DFT results

At the AM05 level, a neutral Se vacancy (5-fold site) in Ba3MgLa3Se8 (space group R-3m, No. 166) (30-atom supercell) shows a density of states N(E) averaged over approximately EF ± 0.4 eV of 0.401 states/eV per atom.
At the SevenNet-l3i5 (machine-learned potential) level, the (110) surface of Heusler YAu2In (space group Fm-3m) (4.9 Å film) shows a surface energy γ of 0.67 J/m².